crystal	space group	method	result
C1 Hf4 N3	Pm-3m	DFT-r2SCAN	hafnium 5d occupation number per atom 2.4; occupied Hf 5d band centre relative to E$_F$ -4.65 eV; carbon 2p occupation number per atom 3.4; occupied C 2p band centre relative to E$_F$ -4.16 eV; nitrogen 2p occupation number per atom 4.1; occupied N 2p band centre relative to E$_F$ -5.75 eV
CsNiI$_3$ (cesium nickel iodide)	P6$_3$/mmc	r2SCAN+U+rVV10	maximum sphere-projected spin moment 1.54 μ_B; ΔE (lowest non-altermagnetic order minus lowest altermagnetic order) -3.5 meV per magnetic atom
La$_2$Zn$_5$Ge$_3$ (lanthanum zinc germanide)	Ibam	DFT-r2SCAN	ρλ along the worst axis 46.8 ×10⁻¹⁶ Ω m²
YIrC$_2$ (yttrium iridium carbide)	Amm2	DFT-r2SCAN	yttrium 4d occupation number per atom 1.9; occupied Y 4d band centre relative to E$_F$ -3.83 eV; iridium 5d occupation number per atom 7.7; occupied Ir 5d band centre relative to E$_F$ -3.29 eV; carbon 2p occupation number per atom 3.2; occupied C 2p band centre relative to E$_F$ -5.62 eV
Cu6 F11 O1	P1	r2SCAN shifted to the HSE06 gap	refractive index (589 nm, 39° from c) 2.15; refractive index (589 nm, 51° from c) 2.46; n(589 nm) at 52° from the b axis 2.73
Cu3 O1 P1 Se3	Cm	r2SCAN+SOC	SOC-induced valence-band spin splitting 0.00 meV; valence-band linear Rashba/Dresselhaus spin-splitting coefficient 0.12 eV Å; energy separation of the spin-split conduction bands 0.00 meV; CB spin-splitting coefficient α 0.29 eV Å
LaNi4Zn	P-6m2	DFT-r2SCAN	interband contribution to ε$_2$ at 3 eV 12; interband contribution to ε$_2$ at 5 eV 7.3
V-Cr compound V$_{15}$Cr	Cmmm	DFT-r2SCAN	vanadium 3d occupation number per atom 4.0; occupied V 3d band centre relative to E$_F$ -1.44 eV; chromium 3d occupation number per atom 5.3; occupied Cr 3d band centre relative to E$_F$ -1.52 eV